DFT results

r2SCAN+U gives orthorhombic manganese orthogermanate in Imma, orthorhombic a m*<sub>h</sub>,a of 1.1 m0 and an effective mass of holes in the b direction of 2.8 m0.

r2SCAN+rVV10 predicts that monoclinic SnSeS in C2/m, monoclinic has an effective mass of holes in the b direction of 0.24 m0, a m*<sub>h</sub>,a of 2.1 m0 and an out-of-plane hole effective mass (⊥ ab) of 4.2 m0.

r2SCAN predicts that orthorhombic La<sub>2</sub>WO<sub>6</sub> in P2<sub>1</sub>2<sub>1</sub>2<sub>1</sub>, orthorhombic has a m*<sub>h</sub>,a of 8.6 m0, an effective mass of holes in the b direction of 14 m0 and a hole effective mass along c of 18 m0.

r2SCAN gives Rb3(SO4)F in I4/mcm a hole effective mass m<sub>h</sub>* in the (001) plane of 5.0 m0 and a hole effective mass along c of 21 m0.